DFT results

Task: estimate the r2SCAN+rVV10 with HSE06 band edges result for Pb(111) bonded to BaO-terminated BaZrO3(001).
Answer: electron barrier 1.75 eV

Q: What does r2SCAN+rVV10 with HSE06 band edges give for the TiSi(001) (Pnma)/Sr3GaN3(0001) (P6_3/m) interface (remark: this method failed a lab check: a barrier's change between two metals on one substrate)?
A: The electron barrier is -0.51 eV and the hole barrier is 1.93 eV.

Task: estimate the r2SCAN with HSE06 band edges result for LuSi on Si(110), with segregated Te (remark: this method failed its lab check).
Answer: electron barrier 0.29 eV and hole barrier 0.83 eV

Task: estimate the r2SCAN with HSE06 band edges result for La2Sb on 3C-SiC(001) (remark: this method failed its lab check).
Answer: electron barrier 0.34 eV and hole barrier 1.88 eV